First-principles data

a-SiO2 with an OH site density of 4.1 sites/nm², reaction C3H9OSi* + H* → C3H10OSi at a full inhibitor layer of (diethylamino)trimethylsilane (bound by SiMe3(NEt2) + H* → SiC3H9* + C4H11N; 2.8 per nm²), surface cell area 1.45 nm² by transition-state theory on r²SCAN+rVV10 (remark: this method missed its lab check on layers' densities and losses; a lower path may exist; an unconfirmed saddle; one patch of a glass that a learned potential made; the loss may only thin the layer; the slab has a lower form; with estimated vibrations) => log10 of the net rate per site in s⁻¹, ignoring competing reactions (150 °C) -5.5, log10 of the net rate per site in s⁻¹, ignoring competing reactions (250 °C) -1.4, log10 of the net rate per site in s⁻¹, ignoring competing reactions (350 °C) 1.1, log10 of the net rate per site in s⁻¹, ignoring competing reactions (450 °C) 2.8
bare Ru(0001), reaction HfCp(NMe2)3 → Hf(C5H5)(NMe2)2* + NMe2* (HfCp(NMe2)3 = (cyclopentadienyl)tris(dimethylamido)hafnium) at a full inhibitor layer of isopropanol (bound by iPrOH → C3H7O* + ½ H2; 3.8 per nm²), 1.57 nm² cell, gas at 10 Pa by transition-state theory on r²SCAN+rVV10 (remark: not checked against measurements; from a constrained structure, not a true saddle; the final products' energy is unknown; the inhibitors move aside, over an unknown barrier; with estimated vibrations) => log10 of the net rate per site in s⁻¹, ignoring competing reactions (150 °C) -27.6, log10 of the net rate per site in s⁻¹, ignoring competing reactions (250 °C) -23.6, log10 of the net rate per site in s⁻¹, ignoring competing reactions (350 °C) -20.9
clean W(110), reaction AlMe3 → AlMe2* + Me* (AlMe3 = trimethylaluminium), 1.13 nm² supercell, gas pressure 10 Pa by transition-state theory on optB88-vdW//r²SCAN+rVV10 (remark: r2SCAN+rVV10 missed its lab check on sticking probabilities; an upper limit; no saddle was found; other bonds change too) => log10 of the net rate per site in s⁻¹, ignoring competing reactions (150 °C) 4.5, log10 of the net rate per site in s⁻¹, ignoring competing reactions (250 °C) 4.4, log10 of the net rate per site in s⁻¹, ignoring competing reactions (350 °C) 4.4, log10 of the net rate per site in s⁻¹, ignoring competing reactions (450 °C) 2.7
amorphous HfO2 with 6.7 OH per nm², reaction OH* + CF3COOH → O2CCF3* + H2O, 1.19 nm² cell, gas at 10 Pa by transition-state theory on HSE06-D3(BJ)//r²SCAN+rVV10 (remark: r2SCAN+rVV10 missed its lab check on sticking probabilities; an upper limit; no saddle was found; one patch of a glass that a learned potential made; with estimated vibrations) => log10 of the net rate per site in s⁻¹, ignoring competing reactions (150 °C) 4.4, log10 of the net rate per site in s⁻¹, ignoring competing reactions (250 °C) 4.3, log10 of the net rate per site in s⁻¹, ignoring competing reactions (350 °C) 4.3, log10 of the net rate per site in s⁻¹, ignoring competing reactions (450 °C) 4.3
a-Si3N4 with 4.3 NH2/nm² and 4.3 NH/nm², reaction N-H* + HfCp(NMe2)3 → N-Hf(C5H5)(NMe2)2* + HNMe2 (HfCp(NMe2)3 = (cyclopentadienyl)tris(dimethylamido)hafnium) at a full inhibitor layer of benzenethiol (bound by PhSH + NH2* → C6H5S* + NH3; 3.4 per nm²), 1.16 nm² supercell, gas pressure 10 Pa by transition-state theory on HSE06-D3(BJ)//r²SCAN+rVV10 (remark: not checked against measurements; from a constrained structure, not a true saddle; its edge-sharing tetrahedra may be unusually reactive; one patch of a glass that a learned potential made; the final products' energy is unknown; the slab has a lower form; with estimated vibrations) => log10 of the net rate per site in s⁻¹, ignoring competing reactions (150 °C) -81.3, log10 of the net rate per site in s⁻¹, ignoring competing reactions (250 °C) -66.6, log10 of the net rate per site in s⁻¹, ignoring competing reactions (350 °C) -56.6
bare Cu(111), reaction [C3H7Cl2Si]* + HfCp(NMe2)3 → NMe2* + [C3H7Cl2Si]Hf(C5H5)(NMe2)2* (HfCp(NMe2)3 = (cyclopentadienyl)tris(dimethylamido)hafnium) at a full inhibitor layer of trichloro(propyl)silane (bound by Si(nPr)Cl3 → SiC3H7Cl2* + Cl*; 2.0 per nm²), 1.48 nm² cell, gas at 10 Pa by transition-state theory on rev-vdW-DF2//r²SCAN+rVV10 (remark: not checked against measurements; a product has no bond to the surface, and might desorb; an unconfirmed saddle; other bonds change too; the product can fall back, so it assumes a further step that takes 1 s; with estimated vibrations) => log10 of the net rate per site in s⁻¹, ignoring competing reactions (150 °C) -13.1, log10 of the net rate per site in s⁻¹, ignoring competing reactions (250 °C) -11.3, log10 of the net rate per site in s⁻¹, ignoring competing reactions (350 °C) -11.5
amorphous Al2O3 with 7.2 OH per nm², reaction O-[C3H9Si]* + Mo(NMe2)4 → O-Mo(NMe2)3* + [C3H9Si]NMe2 (Mo(NMe2)4 = tetrakis(dimethylamido)molybdenum) at a full inhibitor layer of (dimethylamino)trimethylsilane (bound by SiMe3(NMe2) + H* → SiC3H9* + C2H7N; 2.7 per nm²), 1.11 nm² cell, gas at 10 Pa by transition-state theory on r²SCAN+rVV10 (remark: not checked against measurements; one patch of a glass that a learned potential made; the slab has a lower form; with estimated vibrations) => log10 of the net rate per site in s⁻¹, ignoring competing reactions (150 °C) -24.5, log10 of the net rate per site in s⁻¹, ignoring competing reactions (250 °C) -20.8, log10 of the net rate per site in s⁻¹, ignoring competing reactions (350 °C) -18.3
pristine TiN(100), reaction [C4H9O3P]H* + Hf(NMe2)4 → [C4H9O3P]Hf(NMe2)3* + HNMe2 (Hf(NMe2)4 = tetrakis(dimethylamido)hafnium) at a full inhibitor layer of butylphosphonic acid (bound by BuPO3H2 → PC4H10O3* + ½ H2; 5.6 per nm²), less one molecule per cell,, 1.78 nm² supercell, gas pressure 10 Pa by transition-state theory on r²SCAN+rVV10 (remark: not checked against measurements; an unconfirmed saddle; with estimated vibrations) => log10 of the net rate per site in s⁻¹, ignoring competing reactions (150 °C) -18.3, log10 of the net rate per site in s⁻¹, ignoring competing reactions (250 °C) -16.3, log10 of the net rate per site in s⁻¹, ignoring competing reactions (350 °C) -14.8